According to MACE-MPA-0 (machine-learned potential), a neutral Pd-site vacancy (V_{Pd}) (site 2 of 5) in ZrPd14In [No. 123] (vs. pure elements, 32 atoms/cell) has a defect formation energy of 1.0 eV.

At the hybrid DFT (HSE06) level, Cd substituting for In in Mg5Zn2In [Fmmm] (1 in 4) shows a substitution energy of 0.1 eV.

According to WC, substitutional Fe on the Ni site (Fe_{Ni}) in ZrNiBi [No. 216] (1 out of 8) has a N(E) within ~0.4 eV of E_F of 0.599 states/eV per atom.

According to DFT (r2SCAN), the (010) surface of Sr3Al2Si2 [No. 71] (9.5 Å slab) has a work function φ of 3.3 eV.

According to DFT (PBEsol), substitutional Rh on the Zr site (Rh_{Zr}) in pyrochlore-type lanthanum zirconate (1 out of 8) has a total spin moment per cell of 1 μB and a maximum atom-resolved spin moment of 0.569 μB.

According to PBEsol+D3, a neutral Ba-site vacancy (V_{Ba}) (7-fold site) in Ba2CdBi2 [No. 36] (vs. pure elements, 30 atoms/cell) (remark: doubtful: it includes the strain energy of another functional's geometry) has a defect formation energy of 4.4 eV.

At the hybrid DFT (HSE06) level, half-Heusler NbCoGe shows a G_VRH of 115.0 GPa, an E_VRH of 290.8 GPa, a stiffness matrix element C11 of 362.8 GPa, a stiffness matrix element C12 of 127.1 GPa, a stiffness matrix element C44 of 113.1 GPa and a Poisson's ratio (Hill) of 0.264.

According to TM, WRh3 [No. 194] has a N(E) within ~0.2 eV of E_F of 0.751 states/eV per atom.

According to DFT (PBEsol), a neutral Cr interstitial in CrCdO6I [P312] (27-atom cell) (remark: not the ground state) has a N(E) within ~0.4 eV of E_F of 0.251 states/eV per atom, a spin polarization near the Fermi level of 98.76 %, a total spin moment per cell of 9 μB and a maximum atom-resolved spin moment of 2.173 μB.

At the DFT (r2SCAN) level, Mn substituting for Nb in L12 NbRu3 [Pm-3m] (1 in 8) (remark: doubtful) shows a substitution energy of 1.2 eV.

At the DFT (PBEsol) level, a neutral Sc-site vacancy (V_{Sc}) in ScNbSi [No. 129] (supercell of 24 atoms) shows a N(E) within ~0.4 eV of E_F of 0.738 states/eV per atom.

At the DFT (PBEsol) level, Ta2Au [No. 69] shows a N(E) within ~0.2 eV of E_F of 0.612 states/eV per atom and an average v_F of 5.136 10⁵ m/s.

According to hybrid DFT (HSE06), substitutional Lu on the Sc site (Lu_{Sc}) in thortveitite (scandium disilicate) (1 out of 6) (remark: doubtful: it includes the strain energy of another functional's geometry) has a substitution energy of -0.1 eV.

At the hybrid DFT (HSE06) level, substitutional Cd on the Al site (Cd_{Al}) (site 1 of 2) in In2Ga2Al3Sb7 [No. 44] (1 out of 6) shows a calculated largest E_g near the Fermi energy of 0.715 eV and a calculated energy of the lowest unoccupied state relative to the highest occupied state of 0.000 eV.

At the DFT (r2SCAN) level, substitutional Te on the Sb site (Te_{Sb}) (site 1 of 3) in ordered InP0.625Sb0.375 [No. 6] (1 out of 6) shows a substitution energy of 0.0 eV.

At the PBEsol+D3(BJ) level, the (110) surface of lithium aluminate [No. 141] (8.2 Å slab) (remark: doubtful: it includes the strain energy of another functional's geometry) shows a surface energy σ of 2.9 J/m2.